crystal	space group	theory	bulk modulus B0 [GPa]
HgBe₂Te₃	Imm2	r2SCAN meta-GGA	52